Simulation summary

vdW-DF-cx run on 1T-PtSe2 (#164), at 2 GPa finished: density of states N(E) averaged over approximately E_F ± 0.2 eV = 0.253 states/eV per atom
PW91 run on Cd3SSeTe (P3m1) finished: bulk modulus B = 46 GPa
GGA-PBEsol run on zircon-type ScAsO4 finished: calculated density = 4.385 g/cc, mean distance to the closest neighbouring atom = 1.779 angstrom, a-axis lattice constant = 6.739 angstrom, unit-cell edge length c = 6.132 angstrom, average nearest-neighbor distance at the 4-coordinate As site = 1.706 angstrom [measured: a = 6.72, c = 6.112 Å (zircon type)]
rSCAN run on WSSe (#164) (remark: doubtful: it includes the strain energy of another functional's geometry) finished: enthalpy of formation = -0.74 eV per atom
PET-OMat-S (machine-learned potential) run on Si3C2Ge (P3m1) finished: mean atomic volume = 13.2 A^3/atom
SevenNet-0 (machine-learned potential) run on Ge11Si (#156) finished: mean atomic volume = 23.4 A^3/atom
PET-OMat-S+D3(BJ) (machine-learned potential) run on CaCdBr4 (P2/m) finished: bulk modulus B = 17 GPa
optB88-vdW run on NbWS4 (Cm), +2.4% biaxial strain in the (100) plane, other dimensions held finished: density of states N(E) averaged over approximately E_F ± 0.2 eV = 0.441 states/eV per atom